First-principles data

Task: estimate the BLYP result for Sc6Co3AsP2 (C2) (remark: doubtful: it includes the strain energy of another functional's geometry).
Answer: E_mix (ref. Sc2CoAs and Sc2CoP, both Amm2) 3.015 meV/atom